Task: estimate the PET-OMat-S (machine-learned potential) result for GeSi5N8 (Pm) (+1% uniaxial strain along [010]).
Answer: energy relative to the unstrained structure 1.486 meV/atom and uniaxial stress (+ tensile, − compressive) 4.339 GPa